| Compound | Symmetry | System | Theory | Remark | Result |
|---|---|---|---|---|---|
| Hf3N4 | Fd-3m | - | r2SCAN | - | maximum phonon frequency at Γ (simulation cell) 817.9 cm⁻¹ |
| PbSeS | Pmn2_1 | - | r2SCAN | - | maximum phonon frequency at Γ (simulation cell) 381.3 cm⁻¹ |
| L10 IrMn | P4/mmm | +2.25% uniaxial strain along [001] | SevenNet-l3i5 (machine-learned potential) | - | maximum phonon frequency at Γ (simulation cell) 192.5 cm⁻¹; energy relative to the unstrained structure 4.425 meV/atom; σ_uniaxial (tensile > 0) 4.808 GPa |
| ZnBe3Se4 | P-43m | - | r2SCAN+D3(BJ) | - | maximum phonon frequency at Γ (simulation cell) 562.2 cm⁻¹; mixing energy relative to ZnSe and BeSe in the F-43m structure 24.79 meV/atom |
| GaInTe2I2 | P1 | - | r2SCAN+D3(BJ) | - | maximum phonon frequency at Γ (simulation cell) 241.2 cm⁻¹; mixing energy relative to InTeI and GaTeI in the C2/m structure 9.769 meV/atom |
| ZnCd2Se3 | Cc | - | PET-OMat-S+D3(BJ) (machine-learned potential) | - | maximum phonon frequency at Γ (simulation cell) 212.6 cm⁻¹ |
| TiCo2Al3 | P4/mmm | - | MACE-MPA-0 (machine-learned potential) | - | maximum phonon frequency at Γ (simulation cell) 363.9 cm⁻¹ |
| BaSr2CaSe4 | Cmmm | - | PBEsol0+SOC | - | maximum phonon frequency at Γ (simulation cell) 202.1 cm⁻¹; mixing energy relative to Ba3CaSe4 and Sr3CaSe4 in the Cmmm structure -3.03 meV/atom |
| B2Se2ClF | Amm2 | - | HSE06+D3 | - | maximum phonon frequency at Γ (simulation cell) 1342 cm⁻¹; mixing energy relative to BSeF and BSeCl in the Amm2 structure -4.353 meV/atom |
| CdK2Cl4 | C2/m | - | HSE06 | - | maximum phonon frequency at Γ (simulation cell) 239.0 cm⁻¹ |
| AuAgK2H6 | I4/mmm | - | HSE06 | - | maximum phonon frequency at Γ (simulation cell) 1983 cm⁻¹; mixing energy relative to KAuH3 and KAgH3 in the I4/mmm structure -39.92 meV/atom |
| Hg2MgZn3S4Se2 | Pm | - | HSE06 | - | maximum phonon frequency at Γ (simulation cell) 346.4 cm⁻¹; mixing energy relative to HgZn2S2Se and HgMg2S2Se in the R3m structure 3.352 meV/atom |
| InNaCs2Br5Cl | I4mm | - | r2SCAN+D3(BJ) | - | maximum phonon frequency at Γ (simulation cell) 250.9 cm⁻¹; mixing energy relative to Cs2NaInCl6 and Cs2NaInBr6 in the Fm-3m structure 2.265 meV/atom |
| Bi2YLaO4Se2 | Amm2 | - | MACE-MPA-0 (machine-learned potential) | - | maximum phonon frequency at Γ (simulation cell) 523.2 cm⁻¹ |
| InAuAgCa | F-43m | - | HISS | doubtful: the cells may differ in a second way, such as a distortion that only some of them made, so their differences needn't come from the stated change | maximum phonon frequency at Γ (simulation cell) 206.1 cm⁻¹ |
| SnCs2GeF2Br4 | Pm | - | r2SCAN | doubtful: two programs disagree under PBEsol | maximum phonon frequency at Γ (simulation cell) 519.4 cm⁻¹ |